Simulation summary

compound, space group, theory, result
tetragonal Mg30NbVO32, P4/mmm, r²SCAN+U, density ρ 3.80 g cm⁻³; signed distance to the hull of all other phases (positive above) 50 meV per atom
orthorhombic Rb2SnO2, P212121, r²SCAN, density ρ 4.37 g cm⁻³; signed distance to the hull of all other phases (positive above) -14 meV per atom; cohesive energy (E_coh) 3.60 eV per atom
orthorhombic CsCeMnO3, Cmcm, r²SCAN+U, density ρ 5.11 g cm⁻³; signed distance to the hull of all other phases (positive above) 66 meV per atom
monoclinic LiSnSe2, Cm, r²SCAN+rVV10, density ρ 4.55 g cm⁻³; signed distance to the hull of all other phases (positive above) 34 meV per atom; cohesive energy (E_coh) 3.42 eV per atom
V4Si2C, Pbam, r²SCAN, density ρ 5.28 g cm⁻³; signed distance to the hull of all other phases (positive above) 97 meV per atom; cohesive energy (E_coh) 5.67 eV per atom; electronic DOS g(EF) 0.57 per eV per atom
YMnPb2, Pbam, r²SCAN, density ρ 9.30 g cm⁻³; signed distance to the hull of all other phases (positive above) 54 meV per atom; cohesive energy (E_coh) 3.58 eV per atom; electronic DOS g(EF) 0.42 per eV per atom
monoclinic Mg2ZnTe3, Cc, r²SCAN+rVV10, density ρ 4.35 g cm⁻³; signed distance to the hull of all other phases (positive above) 14 meV per atom; cohesive energy (E_coh) 2.97 eV per atom
rhombohedral Lu2Co3Al, R-3m, r²SCAN, density ρ 9.75 g cm⁻³; signed distance to the hull of all other phases (positive above) 15 meV per atom; cohesive energy (E_coh) 4.71 eV per atom; electronic DOS g(EF) 0.67 per eV per atom
BaCo2(AsO4)2, R-3, r²SCAN, density ρ 5.21 g cm⁻³; signed distance to the hull of all other phases (positive above) 2 meV per atom; cohesive energy (E_coh) 4.78 eV per atom
hexagonal Sc3Tc, P63/mmc, r²SCAN, density ρ 4.84 g cm⁻³; signed distance to the hull of all other phases (positive above) 137 meV per atom; cohesive energy (E_coh) 4.62 eV per atom; electronic DOS g(EF) 0.64 per eV per atom
orthorhombic FeCo14Ga, Cmmm, r²SCAN, density ρ 8.84 g cm⁻³; signed distance to the hull of all other phases (positive above) 14 meV per atom; cohesive energy (E_coh) 4.65 eV per atom; electronic DOS g(EF) 0.77 per eV per atom
trigonal CaMg2P2, P-3m1, r²SCAN, density ρ 2.32 g cm⁻³; signed distance to the hull of all other phases (positive above) -109 meV per atom; cohesive energy (E_coh) 3.60 eV per atom
tetragonal MnFeSn4, I422, r²SCAN, density ρ 8.10 g cm⁻³; signed distance to the hull of all other phases (positive above) 88 meV per atom; cohesive energy (E_coh) 3.42 eV per atom; electronic DOS g(EF) 0.46 per eV per atom
cubic RhZn7, Fm-3m, r²SCAN, density ρ 8.47 g cm⁻³; signed distance to the hull of all other phases (positive above) 44 meV per atom; cohesive energy (E_coh) 2.14 eV per atom; electronic DOS g(EF) 0.31 per eV per atom
V8Ga4CN3, P-3m1, r²SCAN, density ρ 6.61 g cm⁻³; signed distance to the hull of all other phases (positive above) 8 meV per atom; cohesive energy (E_coh) 5.21 eV per atom; electronic DOS g(EF) 0.68 per eV per atom
hexagonal TaRu3, P-6m2, r²SCAN, density ρ 13.73 g cm⁻³; signed distance to the hull of all other phases (positive above) 311 meV per atom; cohesive energy (E_coh) 6.67 eV per atom; electronic DOS g(EF) 0.95 per eV per atom